{"compound": "orthorhombic Li2AgVO4", "space_group": "Pmn21", "method": "DFT-r2SCAN", "total magnetic moment per atom [μB/atom]": 0.00}
{"compound": "hexagonal ordered In0.5Ga0.5Se", "space_group": "P-6m2", "system": "+1.6% biaxial strain in the (0001) plane, other dimensions held", "method": "HSE06@PBE", "calculated lowest direct band-gap energy E_dir [eV]": 0.980}
{"compound": "hcp Ag", "space_group": "P63/mmc", "method": "optB88-vdW", "wavenumber of the lowest-lying optical phonon at the Brillouin zone centre (negative if imaginary) [cm^-1]": 76.12}
{"compound": "monoclinic TiMoH", "space_group": "Cm", "method": "MACE-MPA-0 (machine-learned potential)", "K_0 [GPa]": 186}
{"compound": "monoclinic MoReS2Se2", "space_group": "Pm", "system": "+1.2% biaxial strain in the (001) plane", "method": "PBE+D3(BJ)", "mean density of states in a window of roughly ±0.4 eV centred on E_F [states/eV per atom]": 0.200, "total energy per atom referenced to zero strain [meV/atom]": 3.611, "average in-plane stress (σ_xx + σ_yy)/2 (tensile > 0) [GPa]": 2.628}
{"compound": "scheelite SrWO4", "space_group": "I41/a", "system": "at 2.5 GPa", "method": "rev-vdW-DF2", "hole effective mass (harmonic mean over directions) [m0]": 2.348}
{"compound": "HfZr2TiO8", "space_group": "P2", "system": "P2 order with 25% unlike pairs", "method": "DFT-r2SCAN", "density [g/cm³]": 5.502, "⟨d_NN⟩ [angstrom]": 2.009, "lattice parameter a [angstrom]": 5.576, "b-axis lattice constant [angstrom]": 11.17, "cell parameter along the c axis [angstrom]": 5.900, "lattice parameter β (conventional cell) [degrees]": 118.1}
{"compound": "tetragonal ThO2", "space_group": "P42/mnm", "method": "DFT-PBEsol", "ΔH_f [eV atom⁻¹]": -3.73, "expt.": "ThO2 (fluorite, Fm-3m): formation enthalpy = -293 kcal/mol (298 K)"}
{"compound": "trigonal ordered In0.5Al0.5P0.5As0.5", "space_group": "P3m1", "system": "+3% uniaxial strain along [11-20]", "method": "DFT-PBEsol", "calculated lowest direct band-gap energy E_dir [eV]": 0.432}
{"compound": "tetragonal SrPbTi2O6", "space_group": "I-42m", "system": "+4.5% biaxial strain in the (001) plane, other dimensions held", "method": "PET-OMAD-S (machine-learned potential)", "total energy per atom referenced to zero strain [meV/atom]": 53.34, "average in-plane stress (σ_xx + σ_yy)/2 (tensile > 0) [GPa]": 14.54}
{"compound": "Li2CrSe2", "space_group": "P-4m2", "method": "SevenNet-0 (machine-learned potential)", "ΔH_f [eV atom⁻¹]": -0.82}
{"compound": "trigonal ordered Sn0.5Si0.5O2", "space_group": "P-3m1", "method": "rigid-ion Morse (force field)", "remark": "without LO-TO splitting", "highest Γ-point phonon frequency [cm^-1]": 1100}
{"compound": "orthorhombic Pt3Ni2Ge2Si3", "space_group": "Cmmm", "system": "at 16 GPa", "method": "r2SCAN+rVV10", "V/N [A^3/atom]": 13.4}
{"compound": "rhombohedral ordered LiTa0.5Nb0.5O3", "space_group": "R-3", "method": "revPBE", "conduction-band effective mass [m0]": 0.61}
{"compound": "orthorhombic Ta3CN2", "space_group": "Amm2", "method": "MACE-MPA-0 (machine-learned potential)", "V/N [A^3/atom]": 11.5}
{"compound": "hexagonal MoReS4", "space_group": "P-6m2", "method": "PW91", "remark": "doubtful: it includes the strain energy of another functional's geometry", "ΔH_f [eV atom⁻¹]": -0.58}